First-principles data

crystal & symmetry & theory & C_abs/V of a small sphere in water (400–700 nm) [μm²/μm³] & C_abs/V of a small sphere in water (700–1350 nm) [μm²/μm³] \\
\hline
orthorhombic Cu5Ga3La2 & Ibam & r²SCAN & 25 & 4.6 \\